First-principles data

crystal; symmetry; theory; result
Co3CuAl4 intermetallic; P4/mmm; MACE-MPA-0 (machine-learned potential); volume 12 Å³ per atom
Ba2FeCu3Ga10 intermetallic; Cm; MGGAC; density of states within about 0.4 eV of the Fermi level 0.344 states/eV per atom